Calculated properties

formula; space group; method; theoretical density [g/cm³]; decomposition energy (negative if stable) [meV/atom]; cohesive energy per atom [eV per atom]
BaZnTe2O7; Ama2; r2SCAN meta-GGA; 6.04; -16; 4.24